Computed values

With rev-vdW-DF2, we obtain for an ordered monolayer of the amine C8H19N (R-NH2 → RNH2*, R = octyl) on clean Co(0001) (surface density 3.81 molecules per nm², 1 in each cell) (remark: this kind of calculation missed its lab check; such tilts were far too large) a tail tilt angle θ from the surface normal of 52 °.

With PBEsol (partly with r2SCAN force constants) + T-matrix and Boltzmann transport, we obtain for Cr substituting for Ga (Cr_Ga) in ZnInGaO4 (R3m) (ordered cell, q = +1, 2 unpaired spins, no phonon-electron scattering, n_def = 1e20 cm⁻³, isotropic average) (remark: the same calculation in r2SCAN missed its lab check on dopants that give free carriers; the defect's scattering is probably a little low; leaves out scattering by the defect's spin or reorientation; the real, disordered material conducts heat much less well; probably a little high, from the phonon mesh) a suppression of the phonon thermal conductivity at 300 K of 3.8 % and an increase in thermal resistivity at 300 K of 1.7 m K/kW.